Compound & Symmetry & Theory & Remark & Result \\
\hline
δ-NTa & - & DFT-LDA & doubtful & N(E) within ~0.2 eV of EF 0.352 states/eV per atom \\
L12 Ag₃Mg & - & r2SCAN meta-GGA & - & N(E) within ~0.2 eV of EF 0.276 states/eV per atom; average band velocity magnitude at EF 12.79 10⁵ m/s \\
rock-salt TaC & Fm-3m & DFT (PBE) & - & N(E) within ~0.2 eV of EF 0.320 states/eV per atom; average band velocity magnitude at EF 9.473 10⁵ m/s \\
CsCl-type InRh & No. 221 & WC & - & N(E) within ~0.2 eV of EF 0.558 states/eV per atom; average band velocity magnitude at EF 3.832 10⁵ m/s \\